Simulation summary

Task: estimate the DFT-r2SCAN result for Mg5Rh6P in Immm.
Answer: B_0 140 GPa

Task: estimate the r2SCAN+rVV10 result for Rb2LiSbS4 in Fddd.
Answer: mean Bader atomic volume of rubidium 30.3 Å3, mean Bader atomic volume of lithium 3.4 Å3, mean Bader atomic volume of antimony 18.8 Å3 and mean Bader atomic volume of sulfur 37.9 Å3

Q: What does DFT-HSE06 give for AgMg2InS4 in I-42m?
A: The theoretical energy band gap is 2.82 eV.

Q: What does DFT-r2SCAN give for Sc3Mg3PdGe2 in P-62m?
A: The density of electronic states at ε_F is 0.25 per eV per atom.

Task: estimate the r2SCAN+U result for NaGaUCl6 in P-31c.
Answer: shortest U–Cl bond length 2.64 Å, shortest Na–Cl bond length 2.80 Å and shortest Ga–Cl bond length 3.02 Å

Task: estimate the r2SCAN+rVV10 result for Cr2SeSBr2 in Pmm2.
Answer: principal component of the electric field gradient at the selenium site -4.10 ×10²¹ V/m², η_Q(Se) 0.75, principal component of the electric field gradient at the sulfur site -2.68 ×10²¹ V/m², η_Q(S) 0.99, S quadrupolar coupling constant C_Q (absolute value) 4.49 MHz and S NQR frequency ν_NQR (highest line) 2.59 MHz

Q: What does DFT-r2SCAN give for the 99Ru Mössbauer spectrum of YRuZn in Imma?
A: The δ_IS (Ru, rel. to Ru metal) is -0.15 mm/s, the quadrupole coupling eQV_zz at the Ru site is -0.40 mm/s, the principal component of the electric field gradient at the ruthenium site is -5.17 ×10²¹ V/m² and the η_Q(Ru) is 0.23.

Q: What does DFT-r2SCAN give for Pd4Zn2GaSn in P4/mmm?
A: The absorption cross section per unit volume of a small sphere in water from 400 to 700 nm is 30 μm²/μm³ and the absorption cross section per unit volume of a small sphere in water from 700 to 1350 nm is 2.9 μm²/μm³.